Task: estimate the HSE06 result for orthorhombic SSeTeZn3 [Imm2, No. 44].
Answer: volume 23.9 Å³ per atom